β-Ta (P42/mnm) by r2SCAN (remark: In frozen waves, with the same functional and other k-points, the mode nearest to the one at 9i cm⁻¹ lies at 5, so that frequency is doubtful) → linear strain along a (%) per 1% increase in volume 0.35, linear strain along c (%) per 1% increase in volume 0.30
Sc3PdAu2In3 (P-62m) by r2SCAN → linear strain along a (%) per 1% increase in volume 0.18, linear strain along c (%) per 1% increase in volume 0.64